Computed values

At the HSE06 level, Te on Si's site next to a vacancy of Si in diamond cubic Si (space group Fd-3m) (net spin 1 μB at charge -1 and 0 μB at charge -2) (remark: it has rearranged away from the named sites; other motions may carry the capture; the carrier moves to other atoms on the way, and a lower barrier may exist; one vibration describes it poorly; such barriers missed their lab check, and real ones can be far lower) shows a Marcus capture barrier (hole capture at charge -2) of 0.52 eV.